Compound & Symmetry & Functional & Hill shear modulus [GPa] & Aggregate Young's modulus Y (VRH) [GPa] & Poisson's ratio from the Hill-averaged bulk and shear moduli & Polycrystalline P-wave velocity [km s⁻¹] & Transverse wave speed c_T in a polycrystalline solid [km s⁻¹] & Elastic-constant Debye temperature T_D [K] \\
\hline
ScTi5N6 & C2/m & GFN1-xTB (tight binding) & 95.22 & 246.7 & 0.295 & 7.714 & 4.158 & 658.2 \\
LaPd4Al & Cmmm & PET-OMat-S (machine-learned potential) & 41.59 & 111.7 & 0.342 & 4.432 & 2.170 & 274.1 \\